At the r2SCAN+U level, Cl8CsUZn2 [R-3, No. 148] shows a ΔE_hull of 40 meV/atom and a crystal density of 3.69 g/cc. At the r2SCAN+rVV10 level, GeP3Te3Y8 [R-3m, No. 166] shows a density of states at the Fermi level with spin-orbit coupling of 0.42 per eV per atom. At the r2SCAN level, Bi2RhZr4 [I4/mcm, No. 140] (remark: metallic, and in good metals electrons carry most of the heat) shows a ratio of bulk modulus to shear modulus of 1.75, a longitudinal speed of sound of 4.17 km/s, a transverse speed of sound of 2.37 km/s, an average sound speed v_avg of 2.64 km/s, a TD of 273 K and a minimal lattice thermal conductivity (k_min) of 0.60 W m⁻¹ K⁻¹. According to r2SCAN+rVV10, C4H16In2N2S7Sb2 [C2/c, No. 15] has an average electron effective mass of 1.70 m_0. According to r2SCAN, Cu5O12P2 [P21/c, No. 14] has a product of resistivity and electron mean free path along the least favourable axis of 891 ×10⁻¹⁶ Ω m² and a spin polarisation of the current of 97 %. According to r2SCAN, AgMg4Pt3 [R-3m, No. 166] has a stiffness coefficient c11 of 189 GPa, a stiffness coefficient c12 of 88.9 GPa, a stiffness coefficient c13 of 64.9 GPa, a stiffness coefficient c33 of 210 GPa, a stiffness coefficient c44 of 24.9 GPa and a stiffness coefficient c14 of -32.9 GPa. According to r2SCAN, ZrMnFe [Imma] has a minimum Fe–Fe interatomic distance of 2.49 Å, a first-neighbor distance r(Mn–Fe) of 2.53 Å and a first-neighbor distance r(Zr–Fe) of 2.94 Å. At the r2SCAN+U level, Ba4Cu5O14PdY2 [Fmmm, No. 69] shows a Ba 5d projected DOS at the Fermi level (states/eV per Ba atom) of 0.025, an Y 4d projected DOS at the Fermi level (states/eV per Y atom) of 0.006, a Cu 3d projected DOS at the Fermi level (states/eV per Cu atom) of 0.12, a Pd 4d projected DOS at the Fermi level (states/eV per Pd atom) of 0.84 and an O 2p projected DOS at the Fermi level (states/eV per O atom) of 0.20. According to r2SCAN, Rh3IrPt4 [C2/m] has a bare Drude plasma energy of 7.65 eV, a smallest principal Drude plasma energy ħω_p of 7.37 eV, a plasmonic quality factor −ε1/ε2 at 633 nm of 1.3, a solar energy absorption of an opaque layer of 17 %, a daylight transmittance of a 10 nm film of 13 % and an energy width ΔE of the hyperbolic window of 0.00 eV. At the r2SCAN level, In2Pt2Sc [Pmmn, No. 59] shows a Sc 3d projected DOS at the Fermi level (states/eV per Sc atom) of 0.60, a Pt 5d projected DOS at the Fermi level (states/eV per Pt atom) of 0.24, an In 5s projected DOS at the Fermi level (states/eV per In atom) of 0.052 and an In 5p projected DOS at the Fermi level (states/eV per In atom) of 0.44. According to r2SCAN+rVV10, Nb2S4Se2Ta [P3m1, No. 156] has a product of resistivity and electron mean free path along the least favourable axis of 89.7 ×10⁻¹⁶ Ω m² and a spin polarisation of the current of 24 %. At the r2SCAN+U level, Br6I2K3U [C2/m, No. 12] shows a magnetic moment at the U site of 1.34 Bohr magnetons and a magnetic moment at the I site of -0.04 Bohr magnetons.